Computed values

Compound	Symmetry	Functional	Average Bader volume of Ca [Å^3]	Average Bader volume of Rh [Å^3]	Average Bader volume of Ir [Å^3]	Average Bader volume of Sb [Å^3]
tetragonal Ca2RhIr3Sb4	P-4m2, No. 115	r2SCAN	14.3	21.2	25.7	21.8